Computed values

crystal & space group & system & functional & remark & highest zone-center phonon frequency [cm⁻¹] \\
\hline
AlIn3P4 & Pm-3m & - & PET-OMat-S (machine-learned potential) & without LO-TO splitting & 291 \\
Be2Hg2STe3 & Pmm2 & -2% biaxial strain in the (001) plane & vdW-DF2 & without LO-TO splitting & 453 \\
Mg3HgTe4 & P-43m & +3% uniaxial strain along [001] & AM05 & without LO-TO splitting & 281 \\
La3In2 & Immm & - & PBEsol & without LO-TO splitting & 156 \\
Zr$_2$HfNbSe$_8$ & C2/m & - & rVV10 & without LO-TO splitting & 245 \\
Eu$_2$FeH$_6$ & Fm-3m & biaxial ε$_∥$ = +0.5%, (001) plane & MACE-MPA-0 (machine-learned potential) & without LO-TO splitting & 1610 \\
TaRu$_2$In & Fm-3m & - & PBEsol & without LO-TO splitting & 226 \\
Pt6CdAg3 & Pm & +2.25% biaxial strain in the (010) plane & r2SCAN & without LO-TO splitting & 191 \\
β-nickel monoaluminide & - & strained +3% in shear between [110] and [001] & r2SCAN & without LO-TO splitting & 330 \\
ordered YAgSe$_{1.5}$S$_{0.5}$ & Cm & under an applied pressure of 8 GPa & r2SCAN & without LO-TO splitting & 310 \\
nickel trialuminide (NiAl$_3$) & C2/m & uniaxial strain ε = +2% along [100] & PET-OMAD-S (machine-learned potential) & without LO-TO splitting & 392 \\
SrAuAs & P63/mmc & - & r2SCAN & without LO-TO splitting & 158 \\
Sc$_6$Lu$_2$InS$_3$ & C2/m & - & r2SCAN & without LO-TO splitting & 363 \\
sodium metaborate (NaBO$_2$) & Cmc2$_1$ & uniaxial strain ε = +3% along [010] & HSE06 & without LO-TO splitting & 1476 \\
AlGa$_2$P$_2$Sb & Cm & +2% biaxial strain in (100), no Poisson relaxation & PBEsol & without LO-TO splitting & 404 \\
VMoN & P4/nmm & constrained to the NbMoN lattice & PBEsol & without LO-TO splitting & 629 \\
FeCu3C6N6 & P-31m & - & PET-OMat-S (machine-learned potential) & doubtful: it relaxed to a cell whose proportions differ from the given one's by over 8%; without LO-TO splitting & 2153 \\
NbPt$_2$S$_3$Se$_3$ & Cm & - & rVV10 & without LO-TO splitting & 378 \\
CeRuAsO & P4/nmm & - & PBEsol & without LO-TO splitting & 391 \\
Mn$_2$FeGe & F-43m & - & PBEsol & doubtful; without LO-TO splitting & 298 \\
CsRbPdCl$_4$ & Pmmm & - & HSE06 & without LO-TO splitting & 322 \\
NiAgCu$_3$ & Imm2 & +3% biaxial strain in (001), no Poisson relaxation & EAM (force field) & without LO-TO splitting & 229 \\
InAl$_2$B$_2$N$_5$ & Imm2 & +3% [001] uniaxial strain, lateral dimensions fixed & PBEsol & without LO-TO splitting & 910 \\
anti-CdI2-type dititanium monoxide & - & - & HSE06 & without LO-TO splitting & 505 \\